First-principles data

HfFe2Sn3 in Cmmm by DFT (PBEsol) -> formation energy -0.06 eV/atom
Cd2ScPd3 in P4/mmm by PET-OMat-S (machine-learned potential) -> formation energy -0.61 eV/atom
Ca2Ta2O7 in Fd-3m by HSE06 hybrid DFT -> calculated smallest direct gap 3.769 eV
Sc3CuGa3Ge2 in P-62m by MACE-MPA-0 (machine-learned potential) -> shear modulus (Hill average) 46.34 GPa, Young's modulus (Hill average) 119.6 GPa, elastic constant C11 138.4 GPa, elastic constant C12 76.61 GPa, elastic constant C13 63.45 GPa, elastic constant C33 172.5 GPa